DFT results

With LAK with a full core hole on r²SCAN geometries, we obtain for an O atom (neighbours Ga at 1.80 Å (which has 4 O), Ga at 1.94 Å (4 O), In at 2.11 Å (5 O)) in amorphous phase of InGaZnO4 (270 K/ps quench) (defect-free melt-quenched model 6, after rearrangement to a lower-energy configuration, 1 eV broadening, energies calibrated against the measured peak of ZnO) (remark: not checked against measurements; a learned potential made the glass) a peak cross-section of the O K-edge absorption (1st of 3 peaks) of 1.02 Mb, a peak cross-section of the O K-edge absorption (2nd of 3 peaks) of 0.70 Mb and a peak cross-section of the O K-edge absorption (3rd of 3 peaks) of 0.41 Mb.
Calculations on an O atom (neighbours Ga at 1.87 Å (which has 4 O), Zn at 1.96 Å (4 O), Zn at 2.03 Å (4 O), Zn at 2.04 Å (4 O)) in amorphous In-Ga-Zn oxide (In:Ga:Zn = 1:3:6) (defect-free, quenched sample 7, 1 eV broadening, energy scale calibrated to ZnO's measured peak) with r²SCAN with a full core hole (remark: not checked against measurements; a learned potential made the glass) yield a peak cross-section of the O K-edge absorption (1st of 3 peaks) of 1.02 Mb, a peak cross-section of the O K-edge absorption (2nd of 3 peaks) of 1.13 Mb and a peak cross-section of the O K-edge absorption (3rd of 3 peaks) of 0.50 Mb.
Calculations on an O atom (of a hydroxyl; neighbours Ga at 1.91 Å (which has 4 O), Zn at 2.23 Å (5 O), In at 2.30 Å (6 O); H at 1.012 Å; 1.01 Å from the defect) at interstitial H (charge +1; as a hydroxyl; nearest metals Ga at 2.2 Å, Zn at 2.4 Å, Zn at 2.6 Å, Ga at 2.9 Å and In at 2.9 Å) in a-InGaZnO (In:Ga:Zn = 2:1:3) (1 eV broadening applied, energy calibrant: measured ZnO peak) with LAK with a full core hole on r²SCAN geometries (remark: not checked against measurements; a learned potential made the glass) yield a peak cross-section of the O K-edge absorption (1st of 3 peaks) of 0.98 Mb, a peak cross-section of the O K-edge absorption (2nd of 3 peaks) of 1.56 Mb and a peak cross-section of the O K-edge absorption (3rd of 3 peaks) of 0.40 Mb.
Calculations on an O atom (of a hydroxyl; neighbours Ga at 1.89 Å (which has 5 O), In at 2.10 Å (6 O), Zn at 2.27 Å (5 O); H at 0.990 Å; 0.99 Å from the defect) at interstitial H (charge +1; as a hydroxyl; nearest metals Ga at 2.4 Å, Ga at 2.5 Å, Ga at 2.6 Å, In at 2.8 Å and Zn at 2.8 Å) in a-InGaZnO (In:Ga:Zn = 2:3:1) (1 eV broadening applied, energy calibrant: measured ZnO peak) with r²SCAN with a full core hole (remark: not checked against measurements; a learned potential made the glass) yield a peak cross-section of the O K-edge absorption (1st of 2 peaks) of 0.87 Mb and a peak cross-section of the O K-edge absorption (2nd of 2 peaks) of 1.31 Mb.
Calculations on an O atom (neighbours Ga at 1.81 Å (which has 3 O), Ga at 1.85 Å (4 O), Zn at 1.92 Å (3 O); 2.54 Å from the defect) at an O vacancy (charge 0; the missing O was bonded to 3 Ga and 1 Zn; nearest metals Ga at 1.6 Å, Ga at 1.7 Å, Ga at 2.1 Å, Zn at 2.4 Å and Ga at 3.1 Å) in a-GaZnO (Ga:Zn = 1:2) (1 eV broadening applied, energy calibrant: measured ZnO peak) with LAK with a full core hole on r²SCAN geometries (remark: not checked against measurements; a learned potential made the glass) yield a peak cross-section of the O K-edge absorption (1st of 5 peaks) of 1.03 Mb, a peak cross-section of the O K-edge absorption (2nd of 5 peaks) of 1.03 Mb, a peak cross-section of the O K-edge absorption (3rd of 5 peaks) of 0.64 Mb, a peak cross-section of the O K-edge absorption (4th of 5 peaks) of 0.44 Mb and a peak cross-section of the O K-edge absorption (5th of 5 peaks) of 0.46 Mb.